Calculated properties

| formula | space group | case | method | result |
|---|---|---|---|---|
| TaNbW2 | P2/m, no. 10 | -2% [100] uniaxial strain | DFT (PBEsol) | distance from Ta to its farthest first-shell neighbor 2.789 Å; mean lateral strain ε_lat 0.735 % |
| ZrTa2TiSi4 | Pmmm, no. 47 | - | DFT (PBEsol) | distance from Ta to its farthest first-shell neighbor 3.025 Å |
| Ta2O5 | Pmmn, no. 59 | +1% (001) biaxial strain | DFT (PBE) | distance from Ta to its farthest first-shell neighbor 2.247 Å; relative change in the (001) interplanar spacing -0.470 % |
| Ta3WN4 | Imm2, no. 44 | +2% (010) biaxial strain | r2SCAN meta-GGA | distance from Ta to its farthest first-shell neighbor 2.249 Å; relative change in the (010) interplanar spacing -0.910 % |
| Ta4Nb4As3P5 | Pm, no. 6 | +0.8% [100] uniaxial strain | DFT (PBE) | distance from Ta to its farthest first-shell neighbor 2.642 Å; mean lateral strain ε_lat -0.254 % |
| TiTaSi4 | P21/m | +0.5% biaxial strain in the (001) plane | DFT-LDA | distance from Ta to its farthest first-shell neighbor 2.816 Å; relative change in the (001) interplanar spacing -0.359 % |
| Lu2TaNbO8 | Immm, no. 71 | +2.4% [001] uniaxial strain | r2SCAN meta-GGA | distance from Ta to its farthest first-shell neighbor 2.044 Å; mean lateral strain ε_lat -0.218 % |
| ZrTaGe2 | Pmm2, no. 25 | -2.4% [010] uniaxial strain | DFT (PBEsol) | distance from Ta to its farthest first-shell neighbor 3.129 Å; mean lateral strain ε_lat 0.985 % |
| TaMo3S8 | Imm2, no. 44 | -2.25% (010) biaxial strain | r²SCAN+D3(BJ) | distance from Ta to its farthest first-shell neighbor 2.426 Å; relative change in the (010) interplanar spacing 0.749 % |
| Ta3Ge2Si4 | C2, no. 5 | +1% [100] uniaxial strain | DFT (PBE) | distance from Ta to its farthest first-shell neighbor 3.300 Å; mean lateral strain ε_lat -0.168 % |
| TaNbP2 | Pc, no. 7 | -2% (001) biaxial strain | DFT (PBEsol) | distance from Ta to its farthest first-shell neighbor 2.505 Å; relative change in the (001) interplanar spacing 1.901 % |
| Pb2BiTaO6 | Amm2 | +1.5% biaxial strain in the (100) plane | DFT (PBEsol) | distance from Ta to its farthest first-shell neighbor 1.912 Å; relative change in the (100) interplanar spacing -0.956 % |
| ZrTaNb2N4 | Pmm2 | - | DFT (PBEsol) | distance from Ta to its farthest first-shell neighbor 2.199 Å |
| TaNbAsP | Imm2, no. 44 | +0.8% [010] uniaxial strain | r2SCAN meta-GGA | distance from Ta to its farthest first-shell neighbor 2.621 Å; mean lateral strain ε_lat -0.281 % |
| Ba2Ta2O7 | Imma, no. 74 | +0.75% (010) biaxial strain | r2SCAN meta-GGA | distance from Ta to its farthest first-shell neighbor 2.042 Å; relative change in the (010) interplanar spacing -0.691 % |
| InTaN2O | C2/m, no. 12 | at 3 gigapascals | DFT (PBEsol) | distance from Ta to its farthest first-shell neighbor 2.085 Å; ΔV/V -1.512 % |
| TaReS2Te2 | Imm2, no. 44 | - | r2SCAN meta-GGA | distance from Ta to its farthest first-shell neighbor 2.399 Å |
| TaNbMo2As4 | Pm, no. 6 | -2.4% (001) biaxial strain | DFT (PBE) | distance from Ta to its farthest first-shell neighbor 2.777 Å; relative change in the (001) interplanar spacing 2.402 % |
| TaNbO5 | Pmm2, no. 25 | -2% [001] uniaxial strain | DFT (PBE) | distance from Ta to its farthest first-shell neighbor 2.228 Å; mean lateral strain ε_lat 0.328 % |
| TaNb2N3 | Cm, no. 8 | +1.5% [010] uniaxial strain | DFT (PBEsol) | distance from Ta to its farthest first-shell neighbor 2.224 Å; mean lateral strain ε_lat -0.346 % |
| Ta3NbS8 | Pmm2, no. 25 | +0.5% (010) biaxial strain | PBE+D3(BJ) | distance from Ta to its farthest first-shell neighbor 2.479 Å; relative change in the (010) interplanar spacing -0.201 % |
| TaNb2CN2 | Immm, no. 71 | -1.5% (001) biaxial strain | DFT (PBEsol) | distance from Ta to its farthest first-shell neighbor 2.198 Å; relative change in the (001) interplanar spacing 1.295 % |
| Ta3NbC4 | Pmmm, no. 47 | - | DFT (PBE) | distance from Ta to its farthest first-shell neighbor 2.249 Å |
| TiNb2TaC4 | P2/m | -0.8% biaxial strain in the (010) plane | r2SCAN meta-GGA | distance from Ta to its farthest first-shell neighbor 2.211 Å; relative change in the (010) interplanar spacing 0.467 % |